LaCd2ZnP3 in P63/mmc, temperature: 300
functional: Boltzmann equation in PET-MAD, on a structure that the potential relaxed and DFT didn't
relative weight of the Wigner coherence term in κ_lat at room temperature (BTE with an ML interatomic potential): 2.65 %
fraction of the scattering of heat-carrying phonons arising from four-phonon (4ph) processes at room temperature in a Boltzmann transport calculation with a machine learning interatomic potential (MLIP): 8.9 %
Λ at κ_cum/κ_L = 0.5 (MLP-based phonon BTE, 300 K): 27.5 nm
a-axis lattice thermal conductivity at room temperature (BTE, machine-learned potential): 6.04 W/mK
b-axis lattice thermal conductivity at room temperature (machine-learned interatomic potential, phonon BTE): 6.13 W/mK
lattice thermal conductivity along [001] at room temperature obtained by solving the BTE with MLIP force constants: 1.71 W/mK